Formula, Space group, Case, Method, Remark, Result, experiment
amorphous In-Zn-O with In:Zn = 1:3, -, "Zn atom (neighbours O at 1.98, 1.98 and 2.06 Å; H at 1.64 Å; nearest metal Zn at 2.88 Å; 1.64 Å from the defect) at an O vacancy holding two H (charge 0; as two H on metals; the missing O was bonded to 1 In and 3 Zn; nearest metals Zn at 2.1 Å, Zn at 2.1 Å, Zn at 2.3 Å, In at 2.3 Å and Zn at 3.2 Å)", DFT-r2SCAN, such values missed their lab check; a learned potential made the glass, zinc-67 quadrupolar coupling C_Q 19.6 MHz; ηQ 0.58, -
"InGaZnO4 (amorphous, bare surface)", -, "Zn atom (bonded to 2 Cl, and to 2 O of the surface) of intact adsorbed ZnCl2, coverage 0.86 per nm²", r2SCAN on r2SCAN+rVV10 geometries, "one small patch, and a learned potential made the glass", "ground-state QTAIM charge of Zn 1.23 e; final-state Bader charge of Zn, including the core-hole charge 1.80 e; Bader electrons gained by the adsorbate upon core-hole creation (overestimates the charge transfer) 0.28", -
tetragonal Ni2LaGe2, I4/mmm, r2SCAN structure, DFT-HSE06, -, "resistivity–mean free path product for transport along a, constant-λ approximation 13.0 ×10⁻¹⁶ Ω m²; product of bulk resistivity and electron mean free path for current along c, with constant mean free path 9.55 ×10⁻¹⁶ Ω m²; resistivity times electron mean free path (same λ for all states, from the directional mean of the conductivity) 11.6 ×10⁻¹⁶ Ω m²", -
HfSiO4, I41/amd, Nb on Hf's site, DD-RSH-CAM, this method missed its lab check on levels, zero-phonon line for hole capture in charge state 0 4.56 eV; relaxation energy for hole capture in charge state 0 0.97 eV; average phonon energy for hole capture in charge state 0 96 meV; Huang–Rhys factor (lower bound) for hole capture in the 0 charge state 10.0; classical NMP hole-capture barrier (initial charge state 0) 3.34 eV; peak emission energy Eem for hole capture at charge 0 (if radiative) 3.59 eV, -
H-covered 4H-SiC(000-1), -, "reaction AlCH3(g) + H* → AlH(CH3)* (insertion in a surface bond) at a surface C atom, 0.98 nm² cell", r2SCAN+rVV10, -, TS distance between the Al and C atoms that become bonded 2.36 Å; TS distance between the Al and H atoms that become bonded 1.59 Å; transition-state interatomic distance of the C–H bond broken in the reaction 1.59 Å; lower bound on the imaginary mode frequency at the first-order saddle point 1281 cm^-1, -
In replacing Al near the interface of an amorphous Al2O3 layer on amorphous InGaZn4O7, -, "0.9 Å into the amorphous Al2O3 from interface 1, at a site bonded to 4 O", TASK, one site in one model; one charge is only metastable; the glass itself may hold the carrier; not converged with the cell's size; the same calculation in HSE06 missed its lab check, +1/0 trap level above the valence band edge of amorphous InGaZn4O7 -0.76 eV, -
a vacancy of Te beside a vacancy of Te in the same plane in free-standing monolayer GaTe, -, -, dielectric-dependent range-separated hybrid r2SCAN, such values missed their lab check, (2-/-) defect level above the top of the valence band 2.29 eV; (2-/-) defect level below the bottom of the conduction band 0.54 eV; position of the -1/-2 defect transition level relative to E_vac -3.79 eV, -
a free-standing (101) film of 6 cation layers cut from rutile (P42/mnm) TiO2, -, "in-plane lattice relaxed, with areas as cut, bare", r2SCAN+rVV10, not checked against measurements, "cation interlayer distance d_1,2, counted from the surface and averaged over the two sides of the slab 2.350 Å; cation interlayer distance d_2,3, counted from the surface and averaged over the two sides of the slab 2.565 Å; cation interlayer distance d_3,4, counted from the surface and averaged over the two sides of the slab 2.422 Å", -
the reaction cod* → cyclo[CCH2CH2CHCHCH2CH2CH]* + H* on Al-terminated θ-CuAl2(001), -, "cod: 1,5-cyclooctadiene", harmonic transition-state theory on rev-vdW-DF2, this method missed its lab check on barriers, "log₁₀ of the forward rate constant kf (s⁻¹) at 200 °C -0.5; log₁₀ of the forward rate constant kf (s⁻¹) at 300 °C 1.7; log₁₀ of the forward rate constant kf (s⁻¹) at 400 °C 3.3; common logarithm of the rate constant of the back reaction in s⁻¹ per site, at 300 °C and unit coverages 2.0; log10 of the reactive sticking coefficient at 300 °C -5.0", -
H-terminated Si(100)-(2×1) (one H per dimer atom), -, "band of the antisymmetric C-H stretch of CH3 bonded to C (2 modes per cell) at the reacting site after the step Si-H* + Si(nPr)Cl3 → Si-Si(nPr)Cl2* + HCl, 1.2 nm² cell", r2SCAN+rVV10, "not checked against measurements; this method's intensities are noisy on Si and Ge, and weak ones by twofold or more; the product may have lower forms", "infrared intensity I⊥ (per cell, field perpendicular to the surface plane) 13 km/mol", -
alpha-quartz SiO2, -, "Ge-F pair (Ge(Si)–F(i)), charge -1", DFT-r2SCAN, -, average partial charge from Bader analysis of 2 oxygen atoms 1.9 Å away from the defect center -1.46 e; Bader charge on a single O atom at 2.0 Å from the defect centre -1.48 e; Bader charge on a single Si atom at 2.7 Å from the defect centre 3.25 e; Bader charge on a single O atom at 2.7 Å from the defect centre -1.49 e; Bader charge on a single Si atom at 2.9 Å from the defect centre 3.25 e; average partial charge from Bader analysis of 3 oxygen atoms 3.1 Å away from the defect center -1.63 e, -
AlCl3 on the fluorinated β-Ga2O3(010) surface carrying 2.9 terminal and 8.7 bridging F atoms per nm², -, "coverage 0.73 per nm², intact", r2SCAN+rVV10, "not checked against measurements; counts from the monomer, though the vapour can be largely dimers; the surface is metastable, as it has a lower form", adsorption energy (negative if bound) -2.55 eV, -
the bcc W(110) / 7 atomic planes of Ta-terminated rock-salt TaN(111) / bcc W(110) junction, -, "listed from the bottom up, matched at 6:5:6 surface cells, strained by up to 1.3%, each crystal's close-packed rows turned from the last one's by 19° then 19°", PBEsol with spin–orbit coupling + Landauer transport, the same calculation in r2SCAN missed its lab check on sharp joins of pure metals; an idealized interface, ASR (area-specific resistance) 3.11 fΩ m²; mean electron reflection probability 69.9 %; area-normalized Landauer conductance 0.2245 ×10¹⁵ S/m², -
AlB2-type VB2, P6/mmm, -, DFT-r2SCAN, -, unit cell dimension a 2.985 Å; lattice parameter c 3.013 Å, "a = 3.01, c = 3.07 Å (C32)"
β-Si3N4(0001) surface terminated with 6.0 NH2 and 6.0 NH per nm², -, "band of the antisymmetric N-H stretch of weakly hydrogen-bonded NH2 bonded to Si (2 modes per cell) at the reacting site after the step N-MoF5* + N2H4 → N-MoF4(NHNH2)* + HF (earlier: MoF6 binds at N-H and loses F as HF; one surface proton had also moved), 1.5 nm² cell", DFT-PBEsol, not checked against measurements; the product may have lower forms, "infrared intensity I⊥ (per cell, field perpendicular to the surface plane) 13 km/mol", -
clean (0001) surface of ruthenium, -, "band of the skeletal bend at CH bonded to two C and Ru (mixed with the skeletal bend at C bonded to two C and N; 2 modes per cell) at the reacting site after the step aniline → NHPh* + H* (aniline dissociates at a bond to H), 1.0 nm² cell", r2SCAN+rVV10, the product may have lower forms, share of the assigned vibration in the band 44 %, -